With SevenNet-0 (machine-learned potential), we obtain for OsO2 (space group P42/mnm) (+1.8% shear strain between [110] and [001]) a strain energy of 0.589 meV atom⁻¹ and a shearing stress of 1.004 GPa.
With DFT-r2SCAN, we obtain for AuPO$_{4}$ (space group C2/c) a θ$_{D}$ from the mean sound velocity of 246.9 K.